[DFT (r2SCAN)] Ti-Nb-Ru-Al compound TiNb2Ru6Al3 (space group No. 139), neutral Ru antisite on the Nb site (Ru_{Nb}), supercell size: 24 atoms: DOS within ~0.4 eV of E_F = 0.485 states/eV per atom
[HSE12s] Ti2W (space group P-3m1), neutral Ti-on-W antisite, 27-atom cell: DOS within ~0.4 eV of E_F = 1.087 states/eV per atom
[DFT-PBEsol] NbTiCAs (space group No. 164): DOS within ~0.2 eV of E_F = 0.236 states/eV per atom, shear modulus (VRH average) = 137.7 GPa, VRH-averaged elastic modulus E = 337.1 GPa, elastic constant C11 = 349.0 GPa, elastic constant C12 = 108.6 GPa, elastic constant C13 = 141.2 GPa
[DFT-PBEsol] MoAlSb (molybdenum aluminum antimonide), (100) thin film, ≈9 Å thick, Al → In substitution at the outermost Al sites: work function φ = 4.36 eV
[DFT (r2SCAN)] K2CaSnO4 (potassium calcium tin oxide) (space group No. 10), F at the O position (F_{O}) (next to 1 Ca and 2 Sn), 1-in-16 replacement (remark: doubtful: the result may have an error that comes from the set-up or the analysis): ⟨d⟩ from the doped site to its 3 NNs = 2.460 Å
[hybrid DFT (HSE06)] Mg-Sc-Zr compound MgScZr2, (110) thin film, ≈9 Å thick, Mg → Zn substitution at the outermost Mg sites: DOS within ~0.2 eV of E_F = 0.936 states/eV per atom
[hybrid DFT (HSE06)] AuSb (gold antimonide) (space group No. 166), (11-20) facet, film thickness 6.1 Å: work function φ = 4.68 eV
[DFT (LDA)] ordered HgSe0.2Te0.8 (space group No. 82), (100) facet, film thickness 20.3 Å (remark: doubtful: it includes the strain energy of another functional's geometry): surface formation energy = 0.41 J/m^2
[BEEF-vdW] GaIn6N2As5 (space group No. 8), Cd at the In position (Cd_{In}) (site 2 of 6), 1-in-18 replacement: DOS within ~0.4 eV of E_F = 0.149 states/eV per atom
[HSEsol] Ta4Ru3Al (space group P4/mmm), (110) surface, 4.2 Å film: calculated energy band gap = 0.00 eV
[hybrid DFT (HSE06)] Sc3Ga (space group Pm-3m), neutral O interstitial, 32-atom cell: DOS within ~0.4 eV of E_F = 1.023 states/eV per atom
[DFT-PBEsol] Mg-Cr-Pd compound MgCrPd6 (space group No. 47), vanadium at the Cr position, 1-in-4 replacement: substitution energy E_sub = -1.09 eV
[HSE06+D3] SbH4Br (space group No. 129): V/N = 15.3 Å³/atom
[DFT-PBEsol] Zr-Ta-Ru compound ZrTaRu, (110) thin film, ≈11 Å thick, Ru → Rh substitution at the outermost Ru sites: average nearest-neighbor distance ⟨d_NN⟩ = 2.654 Å, vertical height h between the lowest and highest atoms = 9.328 Å, minimum distance d_min from a substitution site to any atom in the rest of the slab = 2.616 Å
[DFT (r2SCAN)] YPtAg (space group Cmcm), (010) surface, 14.3 Å film: DOS within ~0.2 eV of E_F = 0.440 states/eV per atom
[DFT-PBEsol] ZrFe6P4 (zirconium iron phosphide) (space group No. 187), neutral Fe antisite on the P site (Fe_{P}) (9-fold site), supercell size: 33 atoms: avg. 1NN radial relaxation around the defect (+ outward, − inward) = -0.035 Å, largest displacement of a host atom = 0.046 Å